Calculated properties

Task: estimate the PBEsol result for BaSr2NiS2O2 [P1].
Answer: ρ 4.398 g/cm3, average nearest-neighbor distance 2.251 Å, cell parameter a 7.437 Å, lattice constant b 7.583 Å, cell parameter along the c axis 7.744 Å and average nearest-neighbor distance for oxygen atoms 1.820 Å

Task: estimate the r²SCAN result for Ni3Si [P63/mmc].
Answer: ρ 8.133 g/cm3, average nearest-neighbor distance 2.428 Å, cell parameter a 4.935 Å, cell parameter along the c axis 3.952 Å and shortest interatomic distance involving Ni 2.428 Å
In the lab, Ni3Si (Pm-3m) shows a density of 7.87 g/cm³.

Task: estimate the r²SCAN result for rhombohedral Sc<sub>6</sub>TeS<sub>12</sub> [R-3].
Answer: ρ 3.275 g/cm3, average nearest-neighbor distance 2.534 Å, cell parameter a 11.31 Å, cell parameter along the c axis 10.74 Å and average distance from the S site to the atoms in its nearest-neighbour shell 2.612 Å

Q: What does r²SCAN give for rhombohedral Ge<sub>2</sub>Sn<sub>3</sub> [R3m]?
A: The ρ is 5.525 g/cm3, the average nearest-neighbor distance is 2.658 Å, the cell parameter a is 4.404 Å, the cell parameter along the c axis is 53.84 Å and the Sn-site bond length averaged over the 4 nearest neighbours is 2.712 Å.

Task: estimate the r²SCAN result for rhombohedral SrTl<sub>2</sub>Sb<sub>2</sub> (strontium thallium antimonide) [R-3m].
Answer: ρ 6.823 g/cm3, average nearest-neighbor distance 3.027 Å, cell parameter a 4.684 Å, cell parameter along the c axis 28.44 Å and Tl-site bond length averaged over the 4 nearest neighbours 2.954 Å

Q: What does PBEsol give for CeFe2Si2 [I4/mmm]?
A: The ρ is 6.919 g/cm3, the average nearest-neighbor distance is 2.419 Å, the cell parameter a is 3.965 Å, the cell parameter along the c axis is 9.404 Å and the Ce-site bond length averaged over the 18 nearest neighbours is 3.117 Å.
Experimentally, it has a = 3.991, c = 9.881 Å (CeAl2Ga2 type, X-ray diffraction).

Task: estimate the r²SCAN result for tetragonal Ti<sub>4</sub>RhAu intermetallic [P4/mmm].
Answer: ρ 8.433 g/cm3, average nearest-neighbor distance 2.743 Å, cell parameter a 3.041 Å, cell parameter along the c axis 10.46 Å and Au-site bond length averaged over the 12 nearest neighbours 2.906 Å

Task: estimate the r²SCAN result for CdSe [R3m].
Answer: ρ 5.506 g/cm3, average nearest-neighbor distance 2.655 Å, cell parameter a 4.340 Å, cell parameter along the c axis 53.09 Å and Se-site bond length averaged over the 4 nearest neighbours 2.656 Å
In the lab, CdSe (hexagonal, P63mc) shows a density of 5.67 g/cm³.